## Hf-Ru compound Hf₅Ru₃ (No. 123), Ir substitutional on Ru (IrRu) (site 1 of 2), substituted fraction x = 1/12
PBEsol results
substitution energy: -0.56 eV

## Al₂In₂N₃P (No. 6), neutral In antisite on the P site (InP), 32 atoms per supercell
HISS results
density of states within about 0.4 eV of the Fermi level: 0.015 states/eV per atom

## MnAs₂F₁₂ (No. 2), nanosheet, 1 ML
r²SCAN results
largest spin moment on one atom: 4.447 μB

## lanthanum rhodium phosphide (La₃Rh₉P₂) (No. 164), neutral La-site vacancy (VLa) (site 2 of 2), 28-atom simulation cell, with respect to the elemental phases
r²SCAN+SOC results
remark: doubtful: it includes the strain energy of another functional's geometry
formation energy: 6.03 eV